DFT results

peroxide O-O bond arising from self-trapping of holes (net charge +2) in low-density InGaZnO4 glass (ρ = 5.24 g·cm⁻³)
functional: DD-PBE0
remark: a learned potential made the glass; not checked against measurements, and a related check on crystals missed
site-to-site spread (1σ) in the +2/0 transition level for sites at the top of the valence band: 0.21 eV
site-to-site spread (1σ) in the +2/0 transition level above Ev for sites at the top of the valence band: 0.17 eV

amorphous Si3N4 with 4.3 NH2 and 4.3 NH per nm², reaction Ru(tmm)(CO)3 → Ru(tmm)(CO)2* + CO (Ru(tmm)(CO)3 = tricarbonyl(trimethylenemethane)ruthenium) at a full inhibitor layer of butylamine (bound by BuNH2 → C4H11N*; 1.7 per nm²), 1.16 nm² cell
functional: r²SCAN+rVV10
remark: not checked against measurements; an unconfirmed saddle; its edge-sharing tetrahedra may be unusually reactive; one patch of a glass that a learned potential made; the reference layer relaxed to a lower form; the slab has a lower form
apparent barrier (transition state vs. separated reactants): 1.10 eV
ΔE‡ (from the adsorbed state): 1.88 eV
shift of the transition-state energy by the inhibitor, inhibited less uninhibited surface, each at its best site: 0.18 eV

AlSb (F-43m), Ge on Sb's site, charge -1, no free-carrier scattering, 1e20 defects/cm³
functional: PBEsol (partly with r²SCAN force constants) + T-matrix and Boltzmann transport
remark: the same calculation in r2SCAN missed its lab check on dopants that give free carriers
average defect scattering rate of 0.5 THz phonons from mass contrast alone: 0.013 ns⁻¹
average defect scattering rate of 1 THz phonons from mass contrast alone: 0.26 ns⁻¹
average defect scattering rate of 1.5 THz phonons from mass contrast alone: 2.9 ns⁻¹
average defect scattering rate of 2 THz phonons from mass contrast alone: 15 ns⁻¹
average defect scattering rate of 3 THz phonons from mass contrast alone: 31 ns⁻¹

non-crystalline In–Ga–Zn oxide with [In]:[Ga]:[Zn] = 4:2:3, O atom (bonded to 1 In and 2 Ga; 2.56 Å from the defect) at an O vacancy holding one H (charge -1; as H on metal; the missing O was bonded to 3 In; nearest metals In at 1.7 Å, In at 2.1 Å, In at 2.3 Å, Ga at 3.0 Å and Zn at 3.1 Å)
functional: HSE06 on r²SCAN geometries
remark: such values missed their lab check; a learned potential made the glass; it may ionize in a larger cell; metals trap two of the electrons, and in HSE06 such forms are almost never as stable as charge +1
NQCC C_Q for ¹⁷O: 4.83 MHz

single-atom Ca on a free-standing graphene monolayer with a 4-atom vacancy (central C + 3 first neighbours), at the transition state for passing through
functional: r²SCAN+rVV10
absolute out-of-plane displacement from the sheet mid-plane: 0.00 Å
Bader partial charge of calcium: 1.50 e
Hirshfeld spin moment of Ca: 0.00 μB
net spin magnetization: 0 μB
closest Ca–C distance: 2.36 Å
E_def of the sheet: 0.46 eV

B_Ru in Ru(10-11) (site depth 4.4 Å)
functional: r²SCAN+rVV10 on rescaled rev-vdW-DF2 geometries
remark: the same calculation in rev-vdW-DF2 missed its lab check on pure metals
formation energy of substitutional B at the Ru site relative to BH3(g) − 3/2 H2(g) and Ru(s): 0.97 eV

H2O adsorbed on Ir(111)
functional: rev-vdW-DF2
remark: this method missed its lab check on binding energies
Gibbs free energy change on adsorption (harmonic) at 200 °C and 10 Pa: 0.54 eV
Gibbs free energy change on adsorption (harmonic) at 300 °C and 10 Pa: 0.75 eV
Gibbs free energy change on adsorption (harmonic) at 400 °C and 10 Pa: 0.95 eV

sublimation 1/2 Ga2(C2H7N2)2H4(s) → GaC2H9N2(g) (C2H7N2 has SMILES CN(C)[NH-]), molecular crystal, space group Cc, 2 formula units per primitive cell
functional: rev-vdW-DF2
remark: this method missed its lab check on differences between like compounds; this functional's sublimation energies depend on the pseudopotentials
E_sub (no ZPE or thermal corrections): 135.6 kJ mol⁻¹
enthalpy of sublimation at 298 K: 128.2 kJ mol⁻¹

rutile SnO2 (P42/mnm), N–Nb complex (NO–NbSn), charge 0
functional: r2SCAN meta-GGA
O Bader charge (one atom, 2.2 Å from the defect center): -1.27 e
average partial charge from Bader analysis of 2 oxygen atoms 2.3 Å away from the defect center: -1.27 e
O Bader charge (one atom, 2.4 Å from the defect center): -1.26 e
Sn Bader charge (one atom, 2.5 Å from the defect center): 2.52 e
Sn Bader charge (one atom, 2.8 Å from the defect center): 2.52 e
average partial charge from Bader analysis of 3 oxygen atoms 3.1 Å away from the defect center: -1.29 e

Ce-alloyed polar Pca2₁ Hf0.25Zr0.75O2 with Ce on 3.12% of cation sites, stress-free, one quasi-random Zr24Hf7CeO64 cell, single domain, axis 1 the long one and 3 along the polarization as counted from fluorite
functional: r2SCAN meta-GGA
remark: not checked against measurements
C44: 87 GPa
C55: 83 GPa
C66: 121 GPa

2H-AlN, B–vacancy complex (BAl–VAl), charge -2, spin 1/2, about C1 symmetry, nucleus: Al with 4 N at 1.88 to 1.94 Å, 1.94 Å from the atom with the most spin
functional: r²SCAN on HSE06 geometries
remark: the isotropic part lacks core polarization
²⁷Al isotropic hyperfine coupling constant: -29.5 MHz
²⁷Al dipolar hyperfine coupling b (A∥ = a_iso + 2b): 0.61 MHz

Ta(HBr)(NH) adsorbed on the N-terminated (10-11) surface of ε-TaN
functional: r²SCAN+rVV10//rev-vdW-DF2
remark: the same calculation in rev-vdW-DF2 missed its lab check
formation energy referenced to solid Ta and gas-phase HBr, NH3 and H2: -1.24 eV

the aqueous cleavage of the W-O bond of WO2(OH)-OWO2OH (a cluster model of WO3) by NH2OH (by its O), 3 further explicit waters, etchant at 1 mol/L, an alternative to the lowest path found, a path on which the metal first binds the new group
functional: ωB97M-V/SMD//B3LYP-D4
remark: this method missed its lab check; the metal has fewer neighbors than in many solids, so may react far more easily than its film; the metal may hold too few waters; ωB97M-V's barriers on metals are below measured ones; forms with a further bridge, which can be much lower, were left out
Δ‡G at 25 °C (greatest increase from the reactants or any preceding local minimum): 82.9 kJ mol⁻¹

TiO2/HfO2 superlattice (rutile phase, (001) stacking), 3 and 1 cation planes in turn, stress-free, space group Imma, the ideal rutile cell's axes a ≤ b
functional: DFT (PBEsol)
remark: the same calculation in PBEsol on the r2SCAN+rVV10 structure missed its lab check
electronic dielectric constant along a: 6.20
ε∞ along b: 6.20
clamped-ion dielectric constant in the c direction: 7.32

gaseous CuI2⁺, cation of: copper diiodide
functional: ωB97M-V//ωB97X-D3(BJ)
remark: a ground state's spin is unsure
multiplicity of the most stable spin state: 3

beta-MoB (Cmcm), r2SCAN structure, axes c < a < b
functional: r2SCAN meta-GGA
ballistic-limit conductance per cross-sectional area, current crossing the (111) plane: 1.04 ×10¹⁵ S/m²

α-cristobalite SiO2(101) with 4.9 Si-H per nm², reaction Si-H* + MoCl5 → Si-Cl* + MoHCl4, 1.63 nm² cell
functional: r²SCAN+rVV10
qB(reacting Si, TS) from Bader charge analysis: 3.25 e
qB(reacting H, TS) from Bader charge analysis: -0.56 e
qB(reacting Mo, TS) from Bader charge analysis: 2.05 e
qB(reacting Cl, TS) from Bader charge analysis: -0.59 e

gas-phase ion-pair formation e⁻ + Ir(CO)(PMe3) → Ir(CO)⁻ + PMe3⁺ + e⁻
functional: B2GP-PLYP-D3(BJ)//ωB97X-D3(BJ)
remark: not checked against measurements; includes a large, rough spin-orbit shift
thermodynamic threshold energy at 0 K: 8.71 eV

Al(N(CH3)3) adsorbed on Mo(110)
functional: optB88-vdW//rev-vdW-DF2
remark: the same calculation in rev-vdW-DF2 missed its lab check
formation energy referenced to solid Al and gas-phase CH4, NH3 and H2: 0.54 eV

F/a-Al2O3 at 7.2 F atoms nm⁻², surface Al atom (bonded to F and 3 O, and to C of the adsorbate; 1.5 Å below the adsorbate-free surface's top heavy atom) beside intact adsorbed GaMe3, coverage 0.90 per nm²
functional: PBEsol ΔSCF on r²SCAN+rVV10 geometries
remark: its lab check passed, but had no case like this; one small patch, and a learned potential made the glass; the surface is metastable, as it has a lower form; at best metastable, as a reacted form is lower; a bond of the surface opens
ΔBE(Al 2p3/2) vs. the substrate peak: 0.67 eV

clean NiSi(010) (Pnma setting, b the shortest axis), C atom (in CH3; bonded to 3 H, and to Si of the surface) of reacted Pt(MeCp)Me3 (split into C8H13Pt (on Si) and CH3 (on Si)), coverage 0.89 per nm²
functional: r²SCAN on r²SCAN+rVV10 geometries
remark: the thin slab distorts; the surface is metastable, as it has a lower form; other products may be lower
ground-state partial charge on C from Bader analysis: -0.74 e
C Bader charge (core-hole state, incl. hole charge): -1.41 e
number of electrons gained by the adsorbate on core-hole formation from Bader analysis, which overestimates the charge transfer: 0.47

InP (F-43m), inclusion of four hexagonally stacked layers on (111), both faces together, repeated every 55 Å
functional: TASK on r²SCAN geometries
remark: not checked against measurements; a shift away from the gap comes only from the repetition
calculated band gap reduction: -0.005 eV
valence band edge shift with respect to the perfect crystal: 0.017 eV
conduction band offset relative to the perfect crystal (positive upward): 0.022 eV

single-layer MoS2 stacked on polar single-layer Ga2S3 with the α-In2Se3 structure, 2×2 on √3×√3 cells, rotated by 30°, the polar layer strained to fit, the polar layer's dipole towards MoS2, which lies on its fourfold side
functional: rev-vdW-DF2
remark: not checked against measurements
binding energy between the layers: 15.27 meV Å⁻²
perpendicular distance between facing atomic planes of neighbouring layers: 3.350 Å
electric potential of the vacuum above relative to the vacuum below: 1.282 V

Pt_Pd in Pd(100) (site depth 1.9 Å)
functional: BEEF-vdW on rescaled rev-vdW-DF2 geometries
remark: the same calculation in rev-vdW-DF2 missed its lab check on pure metals
substitution energy E_sub (Pt on the Pd site, elemental solid reference states): -0.05 eV
E_seg (vs. equivalent site 3.9 Å deep, negative when this site is preferred): 0.02 eV

monoclinic Ga2O3, vacancy–H complex (V_O–H_i), on the O site with 3 Ga neighbours at a mean 1.91 Å, net spin 1 μB at charge +2 and 0 μB at charge +1, in a metastable form at charge +1
functional: DD-r²SCAN
remark: one charge is never the lowest (negative U); the pair isn't bound at some charges; such barriers missed their lab check, and real ones can be far lower
Eb (Marcus), electron capture, q = +2: 0.25 eV

the gas-phase dissociative ionization e⁻ + GeCl3 → GeCl2 + Cl⁺ + 2 e⁻
functional: B2GP-PLYP-D3(BJ)//ωB97X-D3(BJ)
remark: not checked against measurements
thermodynamic threshold energy at 0 K: 14.80 eV

OH⁺ + GeO + 2e⁻ fragmentation channel of gas-phase GeO(OH) under electron impact
functional: PBE0-D3(BJ)//ωB97X-D3(BJ)
remark: not checked against measurements
thermodynamic threshold energy at 0 K: 14.70 eV

rutile PtO2, r2SCAN structure
functional: PBEsol + Boltzmann transport with a constant mean free path
remark: the same calculation in r2SCAN missed its lab check; it has a gap, or nearly one, in some functional, so may be no metal; the lattice has imaginary phonons at 295 K in one or more functionals
single-band carrier concentration at 295 K from the absolute value of the mean RH: 6.24 ×10²² cm⁻³
Hall mobility at 295 K divided by the mean free path in nm: 0.599 cm²/(V s)

InAs (P63mc), shear displacement of 1/3[1-100] across the (0001) slip plane, in the glide set
functional: HSE06 on r²SCAN geometries
remark: not checked against measurements; the cell has little or no gap
γus (normal relaxation only): 1043 mJ/m²
γ-surface energy at the full slip vector, atoms relaxed only perpendicular to the slip plane: -12.6 mJ/m²

SiCl3⁺ + TaCl4 + 2e⁻ fragmentation channel of gas-phase Ta(SiCl3)Cl4 under electron impact
functional: r²SCAN-D4//ωB97X-D3(BJ)
remark: not checked against measurements
thermodynamic threshold energy at 0 K: 9.83 eV

non-crystalline In–Ga–Zn oxide with [In]:[Ga]:[Zn] = 2:1:3, nearest metal to an H on metal at an O vacancy holding one H (charge -1; with two electrons trapped on metals)
functional: r2SCAN meta-GGA
remark: such values missed their lab check; a learned potential made the glass; some sites may ionize in a larger cell; some sites include a lasting rearrangement of the glass; most sites are probably less stable than at charge +1
mean absolute ⁶⁷Zn quadrupolar coupling constant C_Q over 5 sites where that atom is Zn: 27.4 MHz
smallest absolute ⁶⁷Zn quadrupole coupling constant C_Q among 5 sites occupied by Zn: 22.7 MHz
max abs(C_Q) of ⁶⁷Zn over 5 sites where the atom is Zn: 37.9 MHz
SD (1σ) of abs(C_Q) for ⁶⁷Zn over 5 Zn sites: 6.1 MHz

gas-phase reaction PtBr2 → PtBr + Br
functional: a collision-limit estimate on CCSD(T)//PBE0-D3(BJ)
remark: not checked against measurements; spin-orbit coupling is treated only roughly; the program warned about an electronic state
log10(k∞,max/s⁻¹) at 200 °C: -14.3
log10(k∞,max/s⁻¹) at 300 °C: -8.8
log10(k∞,max/s⁻¹) at 400 °C: -5.0